clean m-HfO2(-111), surface Hf atom (bonded to 6 O, and to O of the adsorbate; 1.2 Å below the adsorbate-free surface's top heavy atom) beside reacted H2O (split into OH (on Hf) and H (on O)), surface coverage 0.76 nm⁻² by PBEsol ΔSCF on r²SCAN+rVV10 geometries (remark: its lab check passed, but had no case like this; other products may be lower; less sure for a transition metal in a compound) -> Hf 4f7/2 binding energy shift relative to the substrate peak -0.16 eV